First-principles data

Compound	Case	Functional	Result
the gas-phase ligand exchange RhF6 + TiCl4 → RhClF5 + TiCl3F	-	ωB97M-V//ωB97X-D3(BJ)	Eckart tunnelling correction κ for the highest-energy TS at 100 °C 1; Eckart tunnelling correction κ for the highest-energy TS at 200 °C 1; Eckart tunnelling correction κ for the highest-energy TS at 300 °C 1; Eckart tunnelling correction κ for the highest-energy TS at 400 °C 1
TaBr4F + HF → TaBr3F2 + HBr (gas-phase protonolysis)	-	ωB97M-V//ωB97X-D3(BJ)	Eckart tunnelling correction κ for the highest-energy TS at 100 °C 1; Eckart tunnelling correction κ for the highest-energy TS at 200 °C 1; Eckart tunnelling correction κ for the highest-energy TS at 300 °C 1; Eckart tunnelling correction κ for the highest-energy TS at 400 °C 1
vapor-phase conversion of GeH2(CH3)2 and Al(CH3)3 into GeH(CH3)3 and AlH(CH3)2 by exchange of ligands	-	ωB97M-V//ωB97X-D3(BJ)	Eckart tunnelling correction κ for the highest-energy TS at 100 °C 1.1; Eckart tunnelling correction κ for the highest-energy TS at 200 °C 1; Eckart tunnelling correction κ for the highest-energy TS at 300 °C 1; Eckart tunnelling correction κ for the highest-energy TS at 400 °C 1
oxidative addition IrCl(CO)2(g) + CH4(g) → IrH(CH3)Cl(CO)2(g)	-	ωB97M-V//ωB97X-D3(BJ)	Eckart tunnelling correction κ for the highest-energy TS at 100 °C 1.8; Eckart tunnelling correction κ for the highest-energy TS at 200 °C 1.4; Eckart tunnelling correction κ for the highest-energy TS at 300 °C 1.3; Eckart tunnelling correction κ for the highest-energy TS at 400 °C 1.2
the gas-phase protolysis Al(CH3)2(NH2) + NH3 → Al(CH3)(NH2)2 + CH4	-	ωB97M-V//ωB97X-D3(BJ)	Eckart tunnelling correction κ for the highest-energy TS at 100 °C 5; Eckart tunnelling correction κ for the highest-energy TS at 200 °C 2.6; Eckart tunnelling correction κ for the highest-energy TS at 300 °C 1.9; Eckart tunnelling correction κ for the highest-energy TS at 400 °C 1.6
the gas-phase protolysis Sc(Me-amd)3 + N2H4 → Sc(Me-amd)2(NH2NH) + HMe-amd	HMe-amd: N,N'-dimethylacetamidine, Me-amd: N,N'-dimethylacetamidinate	ωB97M-V//ωB97X-D3(BJ)	Eckart tunnelling correction κ for the highest-energy TS at 100 °C 1; Eckart tunnelling correction κ for the highest-energy TS at 200 °C 1; Eckart tunnelling correction κ for the highest-energy TS at 300 °C 1; Eckart tunnelling correction κ for the highest-energy TS at 400 °C 1
vapor-phase conversion of IrHF5 and AlH3 into IrH2F4 and AlH2F by exchange of ligands	-	ωB97M-V//ωB97X-D3(BJ)	Eckart transmission coefficient κ of the highest transition state at 100 °C on the quartet path 1; Eckart transmission coefficient κ of the highest transition state at 200 °C on the quartet path 1; Eckart transmission coefficient κ of the highest transition state at 300 °C on the quartet path 1; Eckart transmission coefficient κ of the highest transition state at 400 °C on the quartet path 1
Si(CH3)3 + CH3Cl abstraction channel of the gas-phase SiCl(CH3)3 + CH3 reaction	-	ωB97M-V//ωB97X-D3(BJ)	Eckart tunnelling correction κ for the highest-energy TS at 100 °C 1.1; Eckart tunnelling correction κ for the highest-energy TS at 200 °C 1.1; Eckart tunnelling correction κ for the highest-energy TS at 300 °C 1; Eckart tunnelling correction κ for the highest-energy TS at 400 °C 1
the gas-phase silylation Ir(cod)Cp + SiH4 → Ir(SiH3)(cod) + CpH	cod: 1,5-cyclooctadiene	ωB97M-V//ωB97X-D3(BJ)	Eckart tunnelling correction κ for the highest-energy TS at 100 °C 1; Eckart tunnelling correction κ for the highest-energy TS at 200 °C 1; Eckart tunnelling correction κ for the highest-energy TS at 300 °C 1; Eckart tunnelling correction κ for the highest-energy TS at 400 °C 1
the gas-phase protolysis Ti(CH3)(NH2)Cl2 + NH3 → Ti(CH3)(NH2)2Cl + HCl	-	ωB97M-V//ωB97X-D3(BJ)	Eckart tunnelling correction κ for the highest-energy TS at 100 °C 1; Eckart tunnelling correction κ for the highest-energy TS at 200 °C 1; Eckart tunnelling correction κ for the highest-energy TS at 300 °C 1; Eckart tunnelling correction κ for the highest-energy TS at 400 °C 1
vapor-phase conversion of MoO2I2 and TiCl4 into MoO2ClI and TiCl3I by exchange of ligands	-	ωB97M-V//ωB97X-D3(BJ)	Eckart tunnelling correction κ for the highest-energy TS at 100 °C 1; Eckart tunnelling correction κ for the highest-energy TS at 200 °C 1; Eckart tunnelling correction κ for the highest-energy TS at 300 °C 1; Eckart tunnelling correction κ for the highest-energy TS at 400 °C 1
oxidative addition Pt(CH3)2(CO)(g) + H2O(g) → PtH(CH3)2(OH)(CO)(g)	-	ωB97M-V//ωB97X-D3(BJ)	Eckart tunnelling correction κ for the highest-energy TS at 100 °C 1.5; Eckart tunnelling correction κ for the highest-energy TS at 200 °C 1.3; Eckart tunnelling correction κ for the highest-energy TS at 300 °C 1.2; Eckart tunnelling correction κ for the highest-energy TS at 400 °C 1.1
gas-phase protolysis Cu(dmap)2 + N2H4 → Cu(NH2NH)(dmap) + Hdmap	Hdmap: 1-dimethylamino-2-propanol, dmap: 1-dimethylamino-2-propoxide	ωB97M-V//ωB97X-D3(BJ)	Eckart tunnelling correction κ for the highest-energy TS at 100 °C 1; Eckart tunnelling correction κ for the highest-energy TS at 200 °C 1; Eckart tunnelling correction κ for the highest-energy TS at 300 °C 1; Eckart tunnelling correction κ for the highest-energy TS at 400 °C 1
gas-phase abstraction channel Co(tmeda)Cl2 + NH2 → Co(CH3N(CH2)CH2CH2N(CH3)CH3)Cl2 + NH3	tmeda: tetramethylethylenediamine	ωB97M-V//ωB97X-D3(BJ)	Eckart tunnelling correction κ for the highest-energy TS at 100 °C 25; Eckart tunnelling correction κ for the highest-energy TS at 200 °C 5.6; Eckart tunnelling correction κ for the highest-energy TS at 300 °C 3; Eckart tunnelling correction κ for the highest-energy TS at 400 °C 2.2
BBr3 + HN(CH3)2 → BBr2N(CH3)2 + HBr (gas-phase protonolysis)	-	ωB97M-V//ωB97X-D3(BJ)	Eckart tunnelling correction κ for the highest-energy TS at 100 °C 1; Eckart tunnelling correction κ for the highest-energy TS at 200 °C 1; Eckart tunnelling correction κ for the highest-energy TS at 300 °C 1; Eckart tunnelling correction κ for the highest-energy TS at 400 °C 1
the gas-phase protolysis Si(CH3)(N(CH3)2)(OCH3)2 + CH3OH → Si(N(CH3)2)(OCH3)3 + CH4	-	ωB97M-V//ωB97X-D3(BJ)	Eckart tunnelling correction κ for the highest-energy TS at 100 °C 3.5; Eckart tunnelling correction κ for the highest-energy TS at 200 °C 2; Eckart tunnelling correction κ for the highest-energy TS at 300 °C 1.6; Eckart tunnelling correction κ for the highest-energy TS at 400 °C 1.4
the gas-phase ligand exchange NiCl2 + SiH(CH3)3 → NiHCl + SiCl(CH3)3	-	ωB97M-V//ωB97X-D3(BJ)	Eckart tunnelling correction κ for the highest-energy TS at 100 °C 1; Eckart tunnelling correction κ for the highest-energy TS at 200 °C 1; Eckart tunnelling correction κ for the highest-energy TS at 300 °C 1; Eckart tunnelling correction κ for the highest-energy TS at 400 °C 1
the gas-phase protolysis SiI2(CH3)2 + HI → SiI3CH3 + CH4	-	ωB97M-V//ωB97X-D3(BJ)	Eckart tunnelling correction κ for the highest-energy TS at 100 °C 1.1; Eckart tunnelling correction κ for the highest-energy TS at 200 °C 1; Eckart tunnelling correction κ for the highest-energy TS at 300 °C 1; Eckart tunnelling correction κ for the highest-energy TS at 400 °C 1
gas-phase abstraction Ta((CH3)3CN)(N(CH3)2)3 + OH → Ta(CH3C(CH2)(CH3)N)(N(CH3)2)3 + H2O	-	ωB97M-V//ωB97X-D3(BJ)	Eckart tunnelling correction κ for the highest-energy TS at 100 °C 1; Eckart tunnelling correction κ for the highest-energy TS at 200 °C 1; Eckart tunnelling correction κ for the highest-energy TS at 300 °C 1; Eckart tunnelling correction κ for the highest-energy TS at 400 °C 1
vapor-phase conversion of NiHCl and SiH4 into NiH2 and SiH3Cl by exchange of ligands	-	ωB97M-V//ωB97X-D3(BJ)	Eckart tunnelling correction κ for the highest-energy TS at 100 °C 1; Eckart tunnelling correction κ for the highest-energy TS at 200 °C 1; Eckart tunnelling correction κ for the highest-energy TS at 300 °C 1; Eckart tunnelling correction κ for the highest-energy TS at 400 °C 1
gas-phase ligand exchange Ni(EtCp)2 + AlCl3 → Ni(EtCp)Cl + Al(EtCp)Cl2	-	ωB97M-V//ωB97X-D3(BJ)	Eckart tunnelling correction κ for the highest-energy TS at 100 °C 1; Eckart tunnelling correction κ for the highest-energy TS at 200 °C 1; Eckart tunnelling correction κ for the highest-energy TS at 300 °C 1; Eckart tunnelling correction κ for the highest-energy TS at 400 °C 1
the gas-phase abstraction Al(CH3CH(CH3)O)(CH3)2 + NH2 → Al(CH3CH(CH2)O)(CH3)2 + NH3	-	ωB97M-V//ωB97X-D3(BJ)	Eckart tunnelling correction κ for the highest-energy TS at 100 °C 1; Eckart tunnelling correction κ for the highest-energy TS at 200 °C 1; Eckart tunnelling correction κ for the highest-energy TS at 300 °C 1; Eckart tunnelling correction κ for the highest-energy TS at 400 °C 1
protolysis reaction Ti(CH3)Cl3(g) + (CH3)2NNH2(g) → Ti(CH3N(CH3)NH)(CH3)Cl2(g) + HCl(g)	-	ωB97M-V//ωB97X-D3(BJ)	Eckart tunnelling correction κ for the highest-energy TS at 100 °C 1; Eckart tunnelling correction κ for the highest-energy TS at 200 °C 1; Eckart tunnelling correction κ for the highest-energy TS at 300 °C 1; Eckart tunnelling correction κ for the highest-energy TS at 400 °C 1
the gas-phase protolysis SiBr2I2 + HI → SiBrI3 + HBr	-	ωB97M-V//ωB97X-D3(BJ)	Eckart tunnelling correction κ for the highest-energy TS at 100 °C 1.1; Eckart tunnelling correction κ for the highest-energy TS at 200 °C 1.1; Eckart tunnelling correction κ for the highest-energy TS at 300 °C 1; Eckart tunnelling correction κ for the highest-energy TS at 400 °C 1